Calculations on (1-ethyl-1,4-cyclohexadiene)(ethylbenzene)ruthenium adsorbed on a full inhibitor layer of butanethiol (bound by BuSH → C4H9S* + ½ H2; 6.1 per nm²) on clean Cu(111) (lateral cell area: 1.48 nm²) with rev-vdW-DF2//r2SCAN+rVV10 (remark: not checked against measurements) yield a molecular adsorption energy (negative if bound) of -0.56 eV. With HSE06-D3(BJ)//r2SCAN+rVV10, we obtain for bis(ethylbenzene)molybdenum adsorbed on model native oxide of W: a-WO₃, 4.1 OH nm⁻² (lateral cell area: 1.46 nm²) (remark: not checked against measurements; an electron probably moves on adsorption; its electronic state is in doubt; one patch of a glass that a learned potential made; the adsorbed molecule is an ion) a molecular adsorption energy (negative if bound) of -1.54 eV. With optB88-vdW//r2SCAN+rVV10, we obtain for triethylaluminium adsorbed on a full inhibitor layer of butanethiol (bound by BuSH → C4H9S* + ½ H2; 5.7 per nm²) on clean Ru(0001) (lateral cell area: 1.57 nm²) (remark: not checked against measurements) a molecular adsorption energy (negative if bound) of -0.70 eV. Calculations on trichloro(cyclopentadienyl)hafnium adsorbed on a full inhibitor layer of acetylacetone (enol) (bound by Hacac + OH* → C5H7O2* + H2O; 3.3 per nm²) on amorphous HfO2 with 6.7 OH per nm² (1.19 nm² cell) with rev-vdW-DF2//r2SCAN+rVV10 (remark: not checked against measurements; one patch of a glass that a learned potential made) yield a molecular adsorption energy (negative if bound) of -0.51 eV. With ωB97M-V//r2SCAN+rVV10, we obtain for H2 adsorbed on amorphous Si3N4 with 4.3 NH2 and 4.3 NH per nm², carrying the product of N-H* + Ru(EtCp)(NC4H4) → N-Ru(EtCp)* + pyrrole (lateral cell area: 1.16 nm²) (remark: not checked against measurements; one patch of a glass that a learned potential made; the precursor's own reaction is doubtful; the slab has a lower form) a molecular adsorption energy (negative if bound) of -0.12 eV. With optB88-vdW//r2SCAN+rVV10, we obtain for (cyclopentadienyl)tris(dimethylamido)hafnium adsorbed on a full inhibitor layer of benzenethiol (bound by PhSH → C6H5S* + ½ H2; 2.0 per nm²), less one molecule per cell, on clean W(110) (lateral cell area: 1.48 nm²) (remark: not checked against measurements) a molecular adsorption energy (negative if bound) of -1.93 eV. With r2SCAN+rVV10, we obtain for HfCl4 adsorbed on a full inhibitor layer of (dimethylamino)dimethyl(octyl)silane (bound by SiMe2(nOct)(NMe2) + H* → SiC10H23* + C2H7N; 2.8 per nm²), less one molecule per cell, on amorphous SiO2 with 4.1 OH per nm² (1.45 nm² cell) (remark: not checked against measurements; one patch of a glass that a learned potential made; the reference layer relaxed to a lower form; the slab has a lower form) a molecular adsorption energy (negative if bound) of -0.96 eV. Calculations on tricarbonyl(trimethylenemethane)ruthenium adsorbed on a full inhibitor layer of butanethiol (bound by BuSH + OH* → C4H9S* + H2O; 4.1 per nm²) on model native oxide of Mo: a-MoO₃, 4.1 OH nm⁻² (lateral cell area: 1.46 nm²) with rev-vdW-DF2//r2SCAN+rVV10 (remark: not checked against measurements; one patch of a glass that a learned potential made) yield a molecular adsorption energy (negative if bound) of -0.65 eV. With rev-vdW-DF2//r2SCAN+rVV10, we obtain for TiI4 adsorbed on a full inhibitor layer of aniline (bound by aniline → C6H6N* + ½ H2; 4.5 per nm²), less one molecule per cell, on clean TiN(100) surface (lateral cell area: 1.78 nm²) (remark: not checked against measurements; its electronic state is in doubt) a molecular adsorption energy (negative if bound) of -0.60 eV. Calculations on tricarbonyl(2,3-dimethylbutadiene)ruthenium adsorbed on amorphous Si2N2O with 1.7 NH2, 3.4 OH and 3.4 NH per nm² (1.18 nm² cell) with r2SCAN+rVV10 (remark: not checked against measurements; one patch of a glass that a learned potential made; the slab has a lower form) yield a molecular adsorption energy (negative if bound) of -0.84 eV. With rev-vdW-DF2//r2SCAN+rVV10, we obtain for tricarbonyl(trimethylenemethane)ruthenium adsorbed on a full inhibitor layer of aniline (bound by aniline → C6H6N* + ½ H2; 3.0 per nm²) on bare Rh(111) (0.99 nm² cell) (remark: not checked against measurements; its electronic state is in doubt; r2SCAN+rVV10's magnetism here may be an artefact) a molecular adsorption energy (negative if bound) of -0.65 eV. Calculations on (1,3-cyclohexadiene)(p-cymene)ruthenium adsorbed on bare Pt(111) (1.07 nm² cell) with RPBE//r2SCAN+rVV10 (remark: not checked against measurements; crowded by its periodic images; its electronic state is in doubt; the adsorbed molecule has a nearly broken bond) yield a molecular adsorption energy (negative if bound) of 0.94 eV.